DFT results

Formula & Symmetry & System & Method & Remark & Result \\
\hline
amorphous In-Ga-Zn oxide (In:Ga:Zn = 2:1:1) & - & O atom (neighbours Ga at 1.90 Å (which has 4 O), In at 2.12 Å (5 O), In at 2.29 Å (6 O), In at 2.32 Å (5 O)), defect-free, quenched sample 5, 1 eV broadening, energy scale calibrated to ZnO's measured peak & LAK with a full core hole on r²SCAN geometries & not checked against measurements; a learned potential made the glass & O K-edge σ_abs at peak 1 of 3 1.08 Mb; O K-edge absorption cross section at the 2nd of 3 peaks 1.08 Mb; σ_peak (O K-edge XAS, peak 3 of 3) 0.72 Mb \\
loss of a C atom from CH₃C* to the Al/Ru-terminated RuAl(110) surface, leaving CH₃* + C* & - & - & r²SCAN+rVV10//rev-vdW-DF2 & the same calculation in rev-vdW-DF2 missed its lab check; the slab's lower magnetic state isn't used & activation energy from the adsorbed reactant 1.73 eV \\
cubic Y₂O₃ & - & N_{O}-N_{O}, charge +3, C1 symmetry, local vibrational mode: the only one, mainly a stretch of N-N & PBEsol at r²SCAN's lattice & its lab check passed, but had no case like this & mode frequency (harmonic) 1833 cm⁻¹ \\
indium gallium oxide (amorphous, 1 In per 2 Ga) & - & Ga atom (bonded to 4 O at 1.78 to 1.91 Å), melt-quench model no. 8, without defects & DFT-r2SCAN & such values missed their lab check; a learned potential made the glass & ⁷¹Ga QCC (C_Q) 17.9 MHz; electric field gradient asymmetry parameter 0.73 \\
wurtzite AlN & P63mc & C on N's site next to S on N's site, charge +1, spin 1/2, about Cs symmetry, nucleus: Al with 4 N at 1.88 to 1.90 Å, 4.76 Å from the atom with the most spin, mean of 2 alike & DD-PBE0 on HSE06 geometries & - & ²⁷Al quadrupolar coupling constant 2.49 MHz; net unpaired spin inside the atomic Voronoi polyhedron 0.004 electrons \\
gas-phase protolysis Ir(EtCp)(CO)2 + N2H4 → Ir(NH2NH)(CO)2 + EtCpH & - & EtCpH: 1-ethylcyclopentadiene & r²SCAN-D4//ωB97X-D3(BJ) & the same calculation in ωB97M-V missed its lab check on activation energies; the saddle lies below the separated products & 298 K activation enthalpy for the singlet channel measured from the separated-reactant asymptote 73.3 kJ/mol \\
Sn diffusion along the Σ5 (310)[001] symmetric tilt grain boundary in fcc Rh & - & - & RPBE & the same calculation in r2SCAN missed its lab check & activation energy Q for diffusion parallel to [001], incl. any defect formation 2.03 eV \\
near-interface Sb_Si in SiO₂/4H-SiC (polar faces) & - & site bound to 4 C in 4H-SiC, 1.3 Å from interface 2, where its (0001̄) carbon face meets SiO₂ & TASK & one site in one model; includes a wider rearrangement of the stack; not converged with the cell's size; the same calculation in HSE06 missed its lab check & ε(+1/-1) − E_VBM, 4H-SiC 1.90 eV \\
TiCl4 adsorbed on Al-terminated γ-TiAl(110) precovered with 17.5 Al per nm² & - & A = 1.37 nm² & rev-vdW-DF2 & - & net Bader charge of the adsorbate -1.28 e; adsorbate-induced work function change 0.46 eV; highest harmonic vibrational frequency of the adsorbate 405 cm⁻¹ \\
4H-SiC & P6₃mc & point defect Ruᵢ, 4H polytype, charge +1, spin 1/2, about Cs symmetry, nucleus: Si with 4 C at 1.88 Å, 3.76 Å from the atom with the most spin & DD-PBE0 on HSE06 geometries & the isotropic part lacks core polarization & ²⁹Si a_iso -28.5 MHz; silicon-29 dipolar hyperfine coupling constant (A∥ − A_iso)/2 -1.92 MHz \\
bare MgO(100) surface & - & C atom (in C4F5; bonded to C and F, and to O of the surface) of reacted hexafluorobutadiene (split into C4F5 (on Mg and O) and F (on Mg)), at a coverage of 0.71/nm² & r²SCAN ΔSCF on r²SCAN+rVV10 geometries & its lab check passed, but had no case like this; other products may be lower & BE(C 1s) relative to E_vac of the surface prior to adsorption (single-line experimental calibration) 293.14 eV \\
hydroxylated monoclinic ZrO2(001), with 7.5 bridging OH per nm² & - & reaction O-Ta(NMe2)4* + H2O → O-Ta(NMe2)3(OH)* + HNMe2 (co-reactant's ligand exchange; following O-H* + Ta(NMe2)5 → O-Ta(NMe2)4* + HNMe2; the grafted Ta is bonded to two O of the surface), 1.07 nm² cell & r²SCAN+rVV10 & the saddle covers only a later part of the step & saddle-point distance R(Ta···O) of the bond formed in the reaction 2.17 angstrom; saddle-point distance R(H···O) of the bond formed in the reaction 1.26 angstrom; saddle-point distance R(H···N) of the bond formed in the reaction 1.02 angstrom; interatomic O-H distance at the TS for the shorter of two bonds that break 1.17 angstrom; transition-state O-H bond length, longer of the two bonds broken 2.38 angstrom; saddle-point distance R(Zr···N) of the bond broken in the reaction 3.79 angstrom \\
unsaturated bond on a Si atom bonded to three O atoms, close to the interface of SiO₂ on Si₀.₇₅Ge₀.₂₅(110) strained to match Si & - & 4.3 Å into the amorphous SiO2 from interface 2, total charge 0, reaction: Si-H + NH3 → Si-NH2 + H2 & RPBE & one path at one site in one model; an end point may not be fully relaxed; may include a change elsewhere in the stack; the path dips below its start; the path dips below its end; the reactants have a lower arrangement; not checked against measurements & ΔE = E_final − E_initial -0.54 eV \\
gaseous Cr(CO)4(PH3) & - & name: tetracarbonyl(phosphine)chromium & B2GP-PLYP-D3(BJ)//ωB97X-D3(BJ) & not checked against measurements; spin-contaminated & vertical electron detachment energy of the anion 1.63 eV \\
Ta3N5 & Cmcm & Pd on Ta's site, on the 4c site with 6 N neighbours at a mean 2.08 Å & DFT-HSE06 & a lower state may be missing; a further charge may be stable & lowest stable charge state -3 e \\
Ge(111):Br with one Br per top Ge & - & etch step (*Ge)3GeBr + HF(g) → (*Ge)3GeF + HBr(g) (HF replacing Br), cell area 1.25 nm² & transition-state theory on ωB97M-V//r²SCAN+rVV10 & r2SCAN+rVV10 missed its lab check on barriers; a higher saddle may lie on the way & log10 of the rate of passing over the activation barrier in s⁻¹ per available site, gas reactant at 1 Torr, 25 °C -20.7; log10 of the rate of passing over the activation barrier in s⁻¹ per available site, gas reactant at 1 Torr, 250 °C -10.6; log10 of the rate of passing over the activation barrier in s⁻¹ per available site, gas reactant at 1 Torr, 600 °C -5.2; log10 of the first-order rate constant in s⁻¹ for reaction of the adsorbed reactant at 25 °C -14.8; log10 of the first-order rate constant in s⁻¹ for reaction of the adsorbed reactant at 250 °C -3.8 \\
gallium zinc oxide (amorphous, 5 Ga per 1 Zn) & - & O atom (of a hydroxyl; neighbours Ga at 1.89 Å (which has 4 O), Ga at 1.92 Å (4 O); H at 0.972 Å; 0.97 Å from the defect) at interstitial H (charge +1; as a hydroxyl; nearest metals Ga at 2.4 Å, Ga at 2.5 Å, Ga at 2.9 Å, Ga at 3.1 Å and Zn at 3.3 Å) & r²SCAN with a full core hole & such values missed their lab check; a learned potential made the glass & O K-edge absorption onset shift relative to the same atom without the defect 1.95 eV; O K-edge XAS centroid shift vs. the same atom in the defect-free structure 0.94 eV \\
orthorhombic Ni₂Si & Pnma & V_Ni–Ar complex, lowest-energy Ni site, Ar coordinated by 10 Ni and 6 Si & r²SCAN+rVV10 on rescaled r²SCAN geometries & not checked against measurements; the whole cell distorts with the interstitial, so it may depend much on the cell's size; the small cell strains the interstitial, raising its energy; includes the vacancy's move to another kind of site & interstitial Ar–vacancy binding energy without zero-point correction (positive = attractive) 3.24 eV; E_b(Ar–vacancy) for interstitial Ar (positive = bound, incl. r²SCAN ZPE) 3.24 eV \\
amorphous phase of Hf₂Si₂O₅N₂ & - & reaction Hf-N + H2 → Hf-H + H-N of one molecule with one Hf-N bond, attack on Hf bonded to 5 O and 3 N, cleaving one typical 2.41 Å bond to N that carries 2 Si and 2 Hf, at 90°, 97° and 129° to that bond & r²SCAN+rVV10 & this method missed its lab check on reaction energies; a learned potential made the glass; other bonds change too; the search is unsure in glasses with a metal; the attacked bond doesn't fully break; the search may have missed a lower form; the product is barely a minimum & reaction Gibbs energy at 25 °C and 1 bar partial pressure of each gas 2.90 eV; reaction Gibbs energy at 400 °C and 1 bar partial pressure of each gas 3.43 eV; reaction Gibbs energy at 900 °C and 1 bar partial pressure of each gas 4.15 eV \\
the aqueous cleavage of the V-O bond of VO(OH)2-OVO(OH)2 (a cluster model of V2O5) by acid hydrolysis with H3O⁺ & - & 3 further explicit waters, etchant at 1 mol/L, hydrolysis & r²SCAN-D4/SMD//B3LYP-D4 & this method missed its lab check; includes the metal's uptake of water; the metal may hold too few waters; forms with a further bridge, which can be much lower, were left out & ΔG(separated reactants → product complex) at 25 °C 66.5 kJ/mol \\
gallium zinc oxide (amorphous, 1 Ga per 5 Zn) & - & Zn atom (bonded to 4 O at 1.90 to 2.14 Å), melt-quench model no. 6, without defects & HSE06 on r²SCAN geometries & such values missed their lab check; a learned potential made the glass & ⁶⁷Zn quadrupole coupling constant (C_Q) 25.3 MHz \\
shorted Hf₀.₅Zr₀.₅O₂-based FeCAP (Pca21 phase, (111) orientation) with Rh(111) electrodes & - & 6 cation planes thick, ordered alloy, fcc Rh strained to fit the film, abrupt single-domain model, polarization counted from cubic fluorite, with 1/2 O removed and 1/2 N added for each outermost cation at its top interface, at the top electrode & LDA on r²SCAN+rVV10 geometries & the same calculation in r2SCAN+rVV10 missed its lab check; includes any change in the interface's bonding & change in the interfacial barrier E_C − E_F on ferroelectric switching (P away from minus toward the electrode) 0.12 eV \\
hexagonal GaN & - & V_{N}-As_{N}, spin magnetic moments of 1 and 0 μB in charge states +2 and +1, respectively & HISS & one charge is never the lowest (negative U); such values missed their lab check & relaxation energy in charge state +2, from the equilibrium geometry of charge state +1 0.75 eV; Huang–Rhys factor on the q = +2 potential energy surface, starting from the q = +1 structure 29; 1D effective phonon energy ħΩ, charge +2, +2/+1 CCD 22 meV; relaxation energy in charge state +1, from the equilibrium geometry of charge state +2 0.91 eV; Huang–Rhys factor on the q = +1 potential energy surface, starting from the q = +2 structure 31; 1D effective phonon energy ħΩ, charge +1, +2/+1 CCD 26 meV \\
amorphous Si₃N₄ slab bearing 4.3 NH₂ and 4.3 NH per square nanometer of surface & - & band of the antisymmetric N-H stretch of NH2 bonded to Si (the higher in wavenumber of 2 such; one mode per cell) at the reacting site before the step N-H* + HfCl4 → N-HfCl3* + HCl, simulation cell of 1.2 nm² & DFT-PBEsol & not checked against measurements; one small patch, and a learned potential made the glass & IR intensity per cell with the field normal to the surface 3.4 km/mol \\